1. bare (111)-oriented rhodium surface, W atom (bonded to 6 Cl, and to Rh of the surface) of intact adsorbed WCl6, areal coverage of 1.01 per square nanometer: r2SCAN ΔSCF on r2SCAN+rVV10 geometries (remark: its lab check passed, but had no case like this; its calibration, in a metal, may not carry over; at best metastable, as a reacted form is lower; less sure for a transition metal in a compound) BE(W 4f7/2) relative to the Fermi edge with single-line experimental calibration 32.47 eV
2. bare W(110), surface W atom (bonded to 10 W, and to 2 Cl of the adsorbate; 0.1 Å above the adsorbate-free surface's top heavy atom) beside reacted InCl3 (split into In (on W) and 3 × Cl (on W)), coverage 0.88 per nm²: PBEsol ΔSCF on r2SCAN+rVV10 geometries (remark: its lab check passed, but had no case like this; other products may be lower) BE(W 4f7/2) relative to the Fermi edge with single-line experimental calibration 31.38 eV, XPS chemical shift of W 4f7/2 from the substrate component -0.01 eV
3. orthorhombic Hf0.5Zr0.5O2 between W(001) electrodes with 6.0 more O per nm², W atom (bonded to 1 H at 1.84 Å and 11 W at 2.67 to 3.19 Å; bonded to the added H; 3.2 Å into the electrode from the electrode's outer plane that the polarization points away from) at interstitial H (3.1 Å into the electrode from the electrode's outer plane that the polarization points away from) in a stack: r2SCAN ΔSCF (remark: atoms' shifts narrowly missed their lab check; one small model of the interface; the stack has a lower, rebuilt form) W 4f7/2 XPS peak position in binding energy (E_F = 0, calibrated to one measured peak) 31.03 eV, W 4f core-level shift relative to the mean binding energy inside the defect-free electrode 0.05 eV
4. amorphous SiO2 with 4.1 OH per nm², W atom (in a molecule with no bond to the surface; bonded to 6 Cl) of intact adsorbed WCl6, coverage 0.69 per nm²: r2SCAN ΔSCF on r2SCAN+rVV10 geometries (remark: its lab check passed, but had no case like this; one small patch, and a learned potential made the glass; the surface is metastable, as it has a lower form; its calibration, in a metal, may not carry over; less sure, as electrons probably drifted into a level that the hole pulls down; functionals disagree widely; less sure for a transition metal in a compound) binding energy E_b of the tungsten 4f7/2 level with respect to the vacuum level of the surface without adsorbates (calibrated to one measured line) 42.56 eV
5. monoclinic HfO2(010) between W(110) electrodes with 5.6 more O per nm², W atom (bonded to 1 O at 2.04 Å and 10 W at 2.71 to 3.18 Å; bonded to the added O; 4.4 Å into the electrode from the electrode's other outer plane) at interstitial O (3.5 Å into the electrode from the electrode's outer plane) in a stack: PBEsol ΔSCF on r2SCAN geometries (remark: atoms' shifts narrowly missed their lab check; one small model of the interface) W 4f7/2 XPS peak position in binding energy (E_F = 0, calibrated to one measured peak) 31.34 eV, W 4f core-level shift relative to the mean binding energy inside the defect-free electrode 0.20 eV, ΔE_init(W 4f) relative to the mean binding energy inside the electrode of the defect-free cell 0.29 eV, final-state shift ΔE_final(W 4f) from the defect-free electrode-interior average -0.09 eV